- AlH(CH$_{3}$)Cl adsorbed on the Al-terminated Ni$_{2}$Al$_{3}$(10$\bar{1}$1) surface: rev-vdW-DF2 d(Al–H) in the adsorbate 1.81 angstrom